bare (111)-oriented copper surface, surface Cu atom (bonded to 9 Cu, and to C of the adsorbate; 0.1 Å above the adsorbate-free surface's top heavy atom; one of 3 alike) beside reacted tricarbonyl(1,3-cyclohexadiene)ruthenium (split into C8H8O2Ru (on Cu) and CO (on Cu)), coverage 1.14 per nm² by r2SCAN on r2SCAN+rVV10 geometries (remark: other products may be lower) -> Bader charge on Cu in the ground state 0.10 e, final-state partial charge on Cu from Bader analysis, including the charge of the core hole 0.56 e, max–min spread in initial-state Cu 2p3/2 chemical shifts among like atoms 0.08 eV